Calculated properties

At the rev-vdW-DF2 level, CH2CH(C)C(CCH)CHC(a) → CH2CHC(CCH)CHC(a) + C(a) on the ruthenium (10-15) surface (remark: this method missed its lab check) shows an ETS − EIS, with the adsorbed reactant as initial state of 0.55 eV.
According to rev-vdW-DF2, the surface reaction MoO3_ads → MoO2_ads + O_ads on single-crystal Mo(110) (remark: this method missed its lab check) has an ETS − EIS, with the adsorbed reactant as initial state of 0.26 eV and an energy of the activated complex relative to the reactant in the gas phase of -5.91 eV.